DFT results

adsorbed CH<sub>3</sub>CH(CH<sub>3</sub>)NCHCHNC(CH<sub>3</sub>)CH<sub>3</sub> on Ni(111) by rev-vdW-DF2 → minimum bond length from adsorbed-species nitrogen to surface nickel 1.90 Å, minimum bond length from adsorbed-species carbon to surface nickel 2.01 Å, maximum C-C bond length within the adsorbate 1.53 Å, largest C-N bond length inside the adsorbate 1.49 Å